Within PBEsol, Sc-site Nb (Nb_Sc) in rock-salt ScS [Fm-3m, no. 225] (1/16 substitution) (remark: doubtful) is found to have an energy of substitution of 2.68 eV.
Within r2SCAN+rVV10, Co-site Zn (Zn_Co) (6-fold site) in rhombohedral intermetallic Ta6Co7 [R-3m, no. 166] (1/28 substitution) is found to have an energy of substitution of -0.14 eV.
Zr substituting for Ta in TaVAl6 [P4/mmm] (1 in 4) was studied in r2SCAN, where its energy of substitution equals -0.35 eV.
Within PBEsol, Ca-site Lu (Lu_Ca) in trigonal SrCa2As2 (strontium calcium arsenide) [P-3m1, no. 164] (1/12 substitution) is found to have an energy of substitution of 0.66 eV.
Se-site As (As_Se) (site 5 of 5) in trigonal ordered In0.375Ga0.625Se0.625S0.375 [P3m1, no. 156] (1/15 substitution) was studied in PET-OMat-S+D3(BJ) (machine-learned potential), where its energy of substitution equals 1.77 eV.
Pt substituting for Mn in B2 NiMn [Pm-3m] (1 in 16) was studied in r2SCAN+rVV10, where its energy of substitution equals 0.12 eV.
Vanadium-site Re (Re_V) in A15 V3Au (1/24 substitution) was studied in LDA (remark: doubtful: it includes the strain energy of another functional's geometry), where its energy of substitution equals 0.43 eV.
Within vdW-DF3-opt1, Sc-site Hf (Hf_Sc) (5-fold site) in rhombohedral Sc2Zn2O5 (scandium zinc oxide) [R3m, no. 160] (1/8 substitution) is found to have an energy of substitution of 1.35 eV.
Sn-site Si (Si_Sn) (site 5 of 5) in monoclinic Sn5Ge8C [Cm, no. 8] (1/15 substitution) was studied in AM05 (remark: doubtful: it includes the strain energy of another functional's geometry), where its energy of substitution equals -0.15 eV.
Within PBEsol, In-site As (As_In) in D022 Pd3In (1/8 substitution) is found to have an energy of substitution of 0.83 eV.
N-site As (As_N) (site 2 of 8) in trigonal ordered In0.625Ga0.25Al0.125N [P3m1, no. 156] (1/24 substitution) was studied in HSE06 (remark: doubtful: it includes the strain energy of another functional's geometry), where its energy of substitution equals 1.69 eV.
Bi substituting for Mo (site 1 of 2) in TaWMo2Se8 [Cm] (1 in 4) was studied in LDA (remark: doubtful: it includes the strain energy of another functional's geometry), where its energy of substitution equals 4.71 eV.